DFT results

## c-boron phosphide, substitutional Mo impurity at the B site, neutral, 1 unpaired electron
DFT-HSE06 results
remark: rough, as its electronic state depends on the k-points
d(Mo–P) for the 4 closest P atoms: 2.23 angstrom